DFT results

The reaction O-Zr(MeCp)2(OMe)* + O3 → O-Zr(MeCp)(OMe)(MeCpO3)* (oxidant's insertion; following O-H* + Zr(MeCp)2Me(OMe) → O-Zr(MeCp)2(OMe)* + CH4; the grafted Zr is bonded to one O of the surface) on hydroxylated α-cristobalite SiO2(101) with 4.9 single silanols per nm² (1.63 nm² cell) was studied in r2SCAN+rVV10, where its newly formed C-O bond length in the product (shorter of two) equals 1.45 Å and its bond length d_C–O in the reaction product (longer of two new bonds) equals 1.46 Å.